First-principles data

rev-vdW-DF2 gives NbWTe4 in P-6m2, no. 187 (+3% axial strain along [1-100] at fixed cross-section) a nearest-neighbor distance averaged over all atoms of 2.776 Å, a shortest Te–neighbor distance in the first coordination shell of 2.753 Å and a longest Te–neighbour distance in the first coordination sphere of 2.815 Å.
GGA-PBE predicts that TiTa in Cmmm, no. 65 (+1% biaxial strain in (010), no Poisson relaxation) has a nearest-neighbor distance averaged over all atoms of 2.852 Å, a shortest Ti–neighbor distance in the first coordination shell of 2.852 Å and a longest Ti–neighbour distance in the first coordination sphere of 2.869 Å.
GGA-PBE predicts that YPbPS in P4/mmm, no. 123 (-4.5% biaxial strain in (001), no Poisson relaxation) has a nearest-neighbor distance averaged over all atoms of 2.774 Å, a shortest Y–neighbor distance in the first coordination shell of 2.774 Å and a longest Y–neighbour distance in the first coordination sphere of 2.920 Å.
GGA-PBEsol predicts that YPt in Pnma, no. 62 (using the YNi cell parameters) has a nearest-neighbor distance averaged over all atoms of 2.750 Å and an average of the 2 shortest interatomic distances from the Pt site of 2.733 Å.
r²SCAN predicts that Tl2TiF6 in P-3m1, no. 164 (using the Cs2TiF6 cell parameters) has a nearest-neighbor distance averaged over all atoms of 2.166 Å and an average of the 12 shortest interatomic distances from the Tl site of 3.168 Å.
GGA-PBEsol gives PbSi7C4Ge4 in P3m1, no. 156 (using the SnSi7C4Ge4 cell parameters) a nearest-neighbor distance averaged over all atoms of 2.092 Å and an average of the 10 shortest interatomic distances from the Pb site of 3.202 Å.
GGA-PBEsol gives TiTaAl6 in Cmmm (-3% biaxial strain in the (001) plane, other dimensions held) a nearest-neighbor distance averaged over all atoms of 2.620 Å, a shortest Ti–neighbor distance in the first coordination shell of 2.620 Å and a longest Ti–neighbour distance in the first coordination sphere of 2.796 Å.
GGA-PBEsol predicts that TaNb2P3 in Cm, no. 8 (+3% shear deformation between [001] and [010]) has a nearest-neighbor distance averaged over all atoms of 2.489 Å, a shortest Ta–neighbor distance in the first coordination shell of 2.490 Å and a longest Ta–neighbour distance in the first coordination sphere of 2.559 Å.
PBE+D3(BJ) gives ordered Hf0.5Ti0.5I4 in P2, no. 3 (+1% axial strain along [010] at fixed cross-section) a nearest-neighbor distance averaged over all atoms of 2.713 Å, a shortest I–neighbor distance in the first coordination shell of 2.583 Å and a longest I–neighbour distance in the first coordination sphere of 2.992 Å.
GGA-PBE predicts that TiPt2NiSi4 in Pm, no. 6 (+2% axial strain along [010] at fixed cross-section) has a nearest-neighbor distance averaged over all atoms of 2.437 Å, a shortest Pt–neighbor distance in the first coordination shell of 2.433 Å and a longest Pt–neighbour distance in the first coordination sphere of 3.014 Å.
GGA-PBEsol predicts that Li2MnSiO4 in Fmm2, no. 42 (+1% biaxial strain in (100), no Poisson relaxation) has a nearest-neighbor distance averaged over all atoms of 1.782 Å, a shortest O–neighbor distance in the first coordination shell of 1.655 Å and a longest O–neighbour distance in the first coordination sphere of 1.655 Å.
GGA-PBEsol gives Ga2Al2Sb3P in P3m1, no. 156 (+3% biaxial strain in (0001), no Poisson relaxation) a nearest-neighbor distance averaged over all atoms of 2.588 Å, a shortest Al–neighbor distance in the first coordination shell of 2.573 Å and a longest Al–neighbour distance in the first coordination sphere of 2.711 Å.